First-principles data

| crystal | case | theory | remark | result |
|---|---|---|---|---|
| a-Si3N4 with 4.3 NH2 sites and 4.3 NH sites per nm² of surface | surface N atom (bonded to H and 2 Si, and to Al of the adsorbate; donating an H bond to N; 1.0 Å below the adsorbate-free surface's top heavy atom) beside intact adsorbed AlCl3, areal coverage of 0.86 per square nanometer | r2SCAN ΔSCF on r2SCAN+rVV10 geometries | its lab check passed, but had no case like this; one small patch, and a learned potential made the glass; the surface is metastable, as it has a lower form | N 1s binding energy (referenced to the vacuum level of the adsorbate-free surface, calibrated to one measured line) 402.45 eV; XPS chemical shift of N 1s from the substrate component 1.43 eV; N 1s BE shift from the substrate line (initial-state part only) 1.23 eV; final-state contribution to the N 1s core-level shift relative to the substrate peak 0.20 eV |
| amorphous SiO2 with 4.1 OH per nm² | N atom (bonded to 2 C and Al, and to Si of the surface) of intact adsorbed Al(NMe2)3, coverage 0.69 per nm² | r2SCAN ΔSCF on r2SCAN+rVV10 geometries | its lab check passed, but had no case like this; one small patch, and a learned potential made the glass; the surface is metastable, as it has a lower form; at best metastable, as a reacted form is lower | N 1s binding energy (referenced to the vacuum level of the adsorbate-free surface, calibrated to one measured line) 404.29 eV |